Calculated properties

1. alpha-quartz SiO$_2$, defect pair of gallium replacing silicon and nitrogen replacing oxygen (GaSi–NO), charge 0, spin 1, about C1 symmetry, nucleus: O with 1 Si at 1.59 Å and 1 Ga at 1.77 Å, 2.86 Å from the atom with the most spin: hybrid DFT (HSE06) ¹⁷O A-tensor eigenvalue of smallest magnitude -1.10 MHz, ¹⁷O A-tensor eigenvalue of intermediate magnitude -1.29 MHz, ¹⁷O principal hyperfine coupling constant (largest in magnitude) -5.56 MHz, core-polarization contribution to the ¹⁷O isotropic hyperfine coupling constant 0.89 MHz
2. monoclinic HfO2 in P21/c, Ru on Hf's site, charge -1, spin 1/2, about C1 symmetry, nucleus: O with 1 Ru at 1.99 Å and 2 Hf at 2.01 to 2.11 Å, 1.99 Å from the atom with the most spin: hybrid DFT (HSE06) ¹⁷O A-tensor eigenvalue of smallest magnitude 5.19 MHz, ¹⁷O A-tensor eigenvalue of intermediate magnitude 8.69 MHz, ¹⁷O principal hyperfine coupling constant (largest in magnitude) -11.5 MHz, core-polarization contribution to the ¹⁷O isotropic hyperfine coupling constant 2.92 MHz
3. α-Al$_2$O$_3$, defect pair of hydrogen at an interstitial site and hydrogen at an interstitial site ($\mathrm{H_{i}}$–$\mathrm{H_{i}}$), charge -1, spin 1/2, about C1 symmetry, nucleus: O with 4 Al at 1.86 to 1.99 Å and 1 H at 2.02 Å, 2.02 Å from the atom with the most spin: hybrid DFT (HSE06) (remark: this charge is never the stable one) ¹⁷O A-tensor eigenvalue of smallest magnitude -30.0 MHz, ¹⁷O A-tensor eigenvalue of intermediate magnitude -30.1 MHz, ¹⁷O principal hyperfine coupling constant (largest in magnitude) -58.5 MHz, core-polarization contribution to the ¹⁷O isotropic hyperfine coupling constant 7.01 MHz